First-principles data

compound & symmetry & case & functional & remark & surface energy per unit area [J/m^2] \\
\hline
Heusler ScCu$_{2}$Al & - & (110) surface, 6.5 Å film & AM05 & - & 1.8 \\
BaYCo$_{4}$P$_{4}$ & P4/mmm & (101) surface, 7.0 Å film & GGA-PBEsol & - & 1.4 \\
SrRuGe$_{3}$ & P6$_{3}$/mmc & (11$\bar{2}$0) surface, 6.1 Å film & GGA-PBEsol & - & 0.9 \\
Cu$_{2}$O & P4$_{3}$2$_{1}$2 & (101) surface, 3.5 Å film & r²SCAN & doubtful: the cells may differ in a second way, such as a distortion that only some of them made, so their differences needn't come from the stated change & 0.6 \\
Ti$_{3}$W$_{4}$ & Fmm2 & (100) surface, 7.9 Å film & HSE06 & doubtful: it includes the strain energy of another functional's geometry & 3.1 \\
CaCu$_{4}$Zn$_{4}$ & I4/m & (101) surface, 11.4 Å film & GGA-PBEsol & - & 1.3 \\
NbAs$_{2}$ & C2/m & (100) surface, 16.3 Å film & SCAN & doubtful: it includes the strain energy of another functional's geometry & 1.6 \\
VFe$_{4}$AlSi$_{2}$ & R$\bar{3}$m & (11$\bar{2}$0) surface, 9.8 Å film & WC & doubtful: it includes the strain energy of another functional's geometry & 2.9 \\